Computed values

When the reaction Si-H* + MoF6 → Si-F* + MoHF5 on 4H-SiC(0001), with one H on each top Si atom (0.98 nm² cell, gas at 10 Pa) is calculated with transition-state theory on r2SCAN+rVV10 (remark: this method missed its lab check on sticking probabilities; on the hexagonally stacked one of this polytype's two terraces), the log k<sub>b</sub> (base 10, backward reaction, s⁻¹) at 250 °C is -2.3 and the log10 of the reaction probability at 250 °C is -15.0. We ran optB88-vdW//r2SCAN+rVV10 on the reaction Mo(PhEt)2 → Mo(PhEt)* + PhEt (Mo(PhEt)2 = bis(ethylbenzene)molybdenum) on Cl-terminated monoclinic HfO<sub>2</sub>(-111) (2.3 terminal and 6.9 bridging Cl nm⁻²) (simulation cell cross-section 1.31 nm²) (remark: not checked against measurements; includes the strain of a crowded layer) and found that its reaction energy before product desorption, relative to the separated reactants is 0.05 eV, its reaction energy between isolated reactants and isolated products is 0.86 eV and its energy required to desorb the gaseous product is 0.82 eV. When the reaction O-[C5H13O2Si]* + HfCl4 → O-HfCl3* + [C5H13O2Si]Cl at a full inhibitor layer of trimethoxy(propyl)silane (bound by Si(nPr)(OMe)3 + H* → SiC5H13O2* + CH4O; 2.0 per nm²), less one molecule per cell, on W native oxide, modeled as a-WO<sub>3</sub> with 4.1 OH/nm² (10 Pa gas pressure, 1.46 nm² cell) is calculated with transition-state theory on rev-vdW-DF2//r2SCAN+rVV10 (remark: not checked against measurements; a higher saddle may lie on the way; an unconfirmed saddle; one patch of a glass that a learned potential made; with estimated vibrations), the log10 of the rate constant from the adsorbed state in s⁻¹ at 250 °C is -11.0. When the reaction O-H* + Hf(NMe2)4 → O-Hf(NMe2)3* + HNMe2 (Hf(NMe2)4 = tetrakis(dimethylamido)hafnium) at a full inhibitor layer of 3-hexyne (bound by hexyne + H* → C6H11*; 3.1 per nm²), less one molecule per cell, on TiN(111) surface with a full O monolayer at bulk-continuation N sites, one in three O present as O-H (10 Pa gas pressure, 1.62 nm² cell) is calculated with transition-state theory on optB88-vdW//r2SCAN+rVV10 (remark: not checked against measurements; from a constrained structure, not a true saddle; with estimated vibrations), the Arrhenius E<sub>a</sub> of the reaction from the adsorbed state at 250 °C is 1.55 eV, the log10 of the rate constant from the adsorbed state in s⁻¹ at 250 °C is -5.0 and the log10 of the reaction probability at 250 °C is -17.2.